DFT results

Q: What does PBEsol give for AlSc₂GaO₆ (space group R3) (remark: doubtful: it includes the strain energy of another functional's geometry)?
A: The energy of mixing from GaAl3O6 and GaSc3O6 in the R3 structure is 16.11 meV/atom.